First-principles data

Cu impurity in TiSi (titanium monosilicide) in Pnma (rich limits set by the pure elements or spontaneous vacancies, ignoring other compounds) was studied in PBEsol on r²SCAN geometries (remark: the same calculation in r2SCAN missed its lab check), where its equilibrium activation energy Q for diffusion via Ti vacancies in the Ti-rich limit, measured from its lowest-energy site equals 9.61 eV and its equilibrium Ea for Ti-vacancy-assisted diffusion from the ground-state site, Si-rich equals 4.64 eV. Bi impurity in TiC (titanium(IV) carbide) in Fm-3m (rich limits set by the pure elements or spontaneous vacancies, ignoring other compounds) was studied in PBEsol on r²SCAN geometries (remark: the same calculation in r2SCAN missed its lab check; this route is in doubt), where its equilibrium activation energy Q for diffusion via Ti vacancies in the Ti-rich limit, measured from its lowest-energy site equals 8.50 eV and its equilibrium Ea for Ti-vacancy-assisted diffusion from the ground-state site, C-rich equals 6.70 eV.